{"formula": "amorphous InGaZnO4 of low density (4.75 g/cm³)", "case": "O atom (bonded to 2 In and 1 Ga; 3.66 Å from the defect) at an O vacancy holding one H (charge -1; as H on metal; the missing O was bonded to 1 In, 1 Ga and 1 Zn; nearest metals In at 2.0 Å, Zn at 2.0 Å, Ga at 2.0 Å, Ga at 3.0 Å and Zn at 3.7 Å)", "xc": "DFT (r2SCAN)", "remark": "such values missed their lab check; a learned potential made the glass; it may ionize in a larger cell; metals trap two of the electrons, and in HSE06 such forms are almost never as stable as charge +1", "¹⁷O NMR quadrupolar coupling parameter C_Q [MHz]": 5.62, "quadrupole asymmetry parameter η": 0.25}